r2SCAN meta-GGA gives Mg3Y3PtCu2 (P-62m) a reflectance at 589 nm of 63.73 %, a refractive index at 589 nm of 1.954, an extinction coefficient at 589 nm of 3.581, a refractive index at 193 nm of 1.236 and an extinction coefficient at 193 nm of 1.885.

DFT (PBEsol) gives substitutional Sb on the Hg site (Sb_Hg) in cubic mercury telluride (F-43m, #216) (doped with 25% antimony) a reflectance at 589 nm of 35.46 % and an extinction coefficient at 193 nm of 1.838.

DFT (PBEsol) predicts that a neutral Ag vacancy in Au3Ag (Pmm2) (32-atom cell) has a reflectance at 589 nm of 66.53 %, a refractive index at 589 nm of 1.237, an extinction coefficient at 589 nm of 3.127, a refractive index at 193 nm of 1.427 and an extinction coefficient at 193 nm of 1.367.

HSE06+BSE predicts that delafossite AgAlO2 (R-3m) has a reflectance at 589 nm of 18.19 % and a refractive index at 589 nm of 2.487.

mBEEF gives CdHgO2 (Pmmn, #59) a reflectance at 589 nm of 26.40 %, a refractive index at 589 nm of 2.841, an extinction coefficient at 589 nm of 0.830, a refractive index at 193 nm of 1.818 and an extinction coefficient at 193 nm of 1.236.

r2SCAN meta-GGA gives SrPbH6 (R-3, #148) a reflectance at 589 nm of 27.34 %, a refractive index at 589 nm of 3.116, a refractive index at 193 nm of 1.644 and an extinction coefficient at 193 nm of 1.574.

DFT (PBEsol) gives Os2AlInO8 (P-1, #2) (remark: doubtful) a reflectance at 589 nm of 22.72 %, a refractive index at 589 nm of 2.645, an extinction coefficient at 589 nm of 0.636, a refractive index at 193 nm of 2.208 and an extinction coefficient at 193 nm of 1.075.

MGGAC gives SrO2 (strontium peroxide) (Pnma, #62) a reflectance at 589 nm of 6.244 %, a refractive index at 589 nm of 1.666, an extinction coefficient at 589 nm of 0.000, a refractive index at 193 nm of 1.848 and an extinction coefficient at 193 nm of 0.130.

r2SCAN meta-GGA predicts that Cd2Si (Fm-3m, #225) has a reflectance at 589 nm of 55.78 %, an extinction coefficient at 589 nm of 3.354 and an extinction coefficient at 193 nm of 1.924.

DFT-LDA predicts that BaSrTaNbO6 (F-43m, #216) has a reflectance at 589 nm of 8.090 %, a refractive index at 589 nm of 0.872, an extinction coefficient at 589 nm of 0.539, a refractive index at 193 nm of 2.077 and an extinction coefficient at 193 nm of 1.605.

DFT (PBEsol) gives Zr2SeS (Pc) a reflectance at 589 nm of 45.92 %, a refractive index at 589 nm of 3.324 and an extinction coefficient at 589 nm of 2.426.

BEEF-vdW gives Mg substituting for Ti in TiCoSi (P-62m) (16.7% Mg) a reflectance at 589 nm of 54.43 %, a refractive index at 589 nm of 3.254, an extinction coefficient at 589 nm of 3.235, a refractive index at 193 nm of 1.835 and an extinction coefficient at 193 nm of 2.030.